Computed values

Crystal, Case, Functional, Remark, Electron barrier (interface that the polarization points away from) [eV], Electron barrier (interface that the polarization points toward) [eV], Hole barrier (interface that the polarization points away from) [eV], Hole barrier (interface that the polarization points toward) [eV]
a shorted capacitor of polar (Pca21) Hf0.5Zr0.5O2 (111) between Ru(0001) electrodes, "6 cation planes thick, ordered alloy, hcp Ru strained to fit the film, abrupt single-domain model, polarization counted from cubic fluorite, with 1/2 O removed and 1/2 N added for each outermost cation at its top interface, polarized away from the top interface", r2SCAN+rVV10, the same calculation in HSE06 missed its lab check, 1.66, 2.04, 2.92, 2.54
a shorted capacitor of polar (Pca21) Hf0.5Zr0.5O2 (001) between W(110) electrodes, "8 cation planes thick, ordered alloy, at -2% biaxial strain, bcc W strained to fit the film, abrupt single-domain model, polarization counted from cubic fluorite", TASK on r2SCAN+rVV10 geometries, the same calculation in HSE06 missed its lab check, 2.01, 2.29, 3.30, 3.03
orthorhombic (Pca2_1) Hf0.5Zr0.5O2(001) ferroelectric capacitor with Mo(110) electrodes at zero bias, "8 cation layers thick, ordered alloy under +1% biaxial strain, bcc Mo strained to match the film, abrupt interfaces, single domain, polarization relative to cubic fluorite", PBEsol with a finer k-mesh on r2SCAN+rVV10 geometries, the same calculation in HSE06 missed its lab check, 1.34, 1.01, 2.71, 3.04